Computed values

| Compound | Symmetry | Functional | Result |
|---|---|---|---|
| CaMg | Pm-3m | GGA-PBEsol | logarithmic mean energy of the phonons that couple 14.7 meV; product of λ and the phonons' mean square energy 79 meV² |
| SrPtGeSb2 | I4mm | GGA-PBEsol | logarithmic mean energy of the phonons that couple 8.0 meV; London penetration depth without defects 55 nm; coherence length without defects 363 nm; spread of the superconducting gap over the Fermi surface 60 %; product of λ and the phonons' mean square energy 80 meV² |
| NaCaAl4 | F-43m | GGA-PBEsol | logarithmic mean energy of the phonons that couple 21.5 meV; London penetration depth without defects 39 nm; coherence length without defects 133 nm; spread of the superconducting gap over the Fermi surface 12 %; product of λ and the phonons' mean square energy 360 meV² |
| δ′-NbN | - | GGA-PBEsol | logarithmic mean energy of the phonons that couple 32.2 meV; product of λ and the phonons' mean square energy 319 meV² |